Simulation summary

monoclinic HfNi3Si4 (Pm, monoclinic) (-4.5% biaxial strain in the (010) plane) was studied in r2SCAN-L, where its cell volume per atom equals 13.2 Å³ per atom.
Within HSE03, rhombohedral Zr3Se5Te (R3, rhombohedral) (-1.5% biaxial strain in the (0001) plane) is found to have a theoretical Eg (direct) of 1.268 eV.